Computed values

According to SevenNet-0 (machine-learned potential), Mg2Co2Ge (P4/mbm, no. 127) has an elastic constant C11 of 145.5 GPa, an elastic constant C12 of 166.8 GPa, an elastic constant C13 of 55.72 GPa, an elastic constant C33 of 115.8 GPa and an elastic constant C44 of 38.40 GPa.

At the EAM (force field) level, Ta2Ni3 (P4/nmm, no. 129) (remark: doubtful: it relaxed to a cell whose proportions differ from the given one's by over 8%) shows an elastic constant C11 of 122.5 GPa, an elastic constant C12 of 149.5 GPa, an elastic constant C13 of 115.6 GPa, an elastic constant C33 of 163.3 GPa and an elastic constant C44 of 64.37 GPa.

According to MACE-MPA-0 (machine-learned potential), Pd2AuIn2 (P4/mbm, no. 127) has an elastic constant C11 of 86.61 GPa, an elastic constant C12 of 135.1 GPa, an elastic constant C13 of 86.01 GPa, an elastic constant C33 of 93.66 GPa and an elastic constant C44 of 41.90 GPa.

According to SevenNet-l3i5 (machine-learned potential), NaF3 (R-3m, no. 166) has an elastic constant C11 of 25.36 GPa, an elastic constant C12 of 9.29 GPa, an elastic constant C13 of 18.78 GPa, an elastic constant C33 of 72.43 GPa and an elastic constant C44 of -4.64 GPa.

At the PET-OMAD-S (machine-learned potential) level, MgPtPdGe (F-43m) shows an elastic constant C11 of 134.8 GPa, an elastic constant C12 of 137.1 GPa and an elastic constant C44 of 46.22 GPa.

At the PET-OMat-S (machine-learned potential) level, HfSb2 (I4/mcm) shows an elastic constant C11 of 167.1 GPa, an elastic constant C12 of 64.75 GPa, an elastic constant C13 of 73.46 GPa, an elastic constant C33 of 150.5 GPa and an elastic constant C44 of -16.90 GPa.

At the SevenNet-0 (machine-learned potential) level, barium indium oxide (P4/mmm, no. 123) shows an elastic constant C11 of 136.5 GPa, an elastic constant C12 of 139.1 GPa, an elastic constant C13 of 58.66 GPa, an elastic constant C33 of 123.1 GPa and an elastic constant C44 of 35.49 GPa.

According to MACE-MPA-0 (machine-learned potential), LaFe (R-3m, no. 166) has an elastic constant C11 of 49.45 GPa, an elastic constant C12 of 31.74 GPa, an elastic constant C13 of 14.80 GPa, an elastic constant C33 of 45.24 GPa and an elastic constant C44 of 1.97 GPa.

According to PBEsol, magnesium telluride (P4_2/mnm, no. 136) (remark: doubtful: the cell is unstable against strain in DFT) has an elastic constant C11 of 27.25 GPa, an elastic constant C12 of 35.26 GPa, an elastic constant C13 of 29.64 GPa, an elastic constant C33 of 59.01 GPa and an elastic constant C44 of 9.33 GPa.

At the PBEsol level, Na2TlPS4 (I-42m) (remark: doubtful: the cell is unstable against strain in DFT) shows an elastic constant C11 of 52.83 GPa, an elastic constant C12 of 19.42 GPa, an elastic constant C13 of 17.13 GPa, an elastic constant C33 of 34.34 GPa and an elastic constant C44 of 4.61 GPa.

At the PET-OMat-S (machine-learned potential) level, Ba2AuIn3Al4 (P-4m2) shows an elastic constant C11 of 69.14 GPa, an elastic constant C12 of 19.13 GPa, an elastic constant C13 of 38.98 GPa, an elastic constant C33 of 76.99 GPa and an elastic constant C44 of -13.72 GPa.

According to PBEsol, NaAlPo2 (I4/mcm, no. 140) has an elastic constant C11 of 26.11 GPa, an elastic constant C12 of 26.45 GPa, an elastic constant C13 of 12.26 GPa, an elastic constant C33 of 68.11 GPa and an elastic constant C44 of 12.12 GPa.